Simulation summary

B-Nb2O5 (C2/c), +0.8% uniaxial strain along [010]; r2SCAN; hole effective mass mh* harmonically averaged over directions: 3.700 m₀
Sc2GaAlO6 (P-6m2), at 4 GPa; PBE; hole effective mass mh* harmonically averaged over directions: 1.112 m₀